DFT results

formula & symmetry & system & theory & electron affinity χ [eV] \\
\hline
ZrSe2Cl2 & - & sheet & HSE06 hybrid DFT & 4.12 \\
Al$_{4}$P$_{2}$AsSb(11$\bar{2}$0) surface & P3m1, No. 156 & film thickness 6.0 Å & r²SCAN+rVV10 & 4.43 \\
Ba$_{2}$GeBi$_{2}$(010) surface & C2/m, No. 12 & film thickness 6.9 Å & DFT (PBEsol) & 2.85 \\
tellurium dioxide (TeO$_{2}$) & Ima2, No. 46 & (010) facet, film thickness 13.1 Å & HSE06 hybrid DFT & 3.82 \\
lithium lanthanum arsenide (Li$_{3}$LaAs$_{2}$) & P$\bar{3}$m1, No. 164 & (10$\bar{1}$0) facet, film thickness 7.5 Å & DFT (PBEsol) & 3.18 \\
In$_{4}$AlP$_{2}$Sb$_{3}$(100) surface & C2, No. 5 & film thickness 14.6 Å & DFT (PBEsol) & 3.56 \\
chalcopyrite CdSiSb$_{2}$(110) surface & - & film thickness 9.0 Å & HISS & 4.30 \\
MgCd3S3Se & P3m1 & (11-20) surface, 8.3 Å film & HSE06 hybrid DFT & 3.73 \\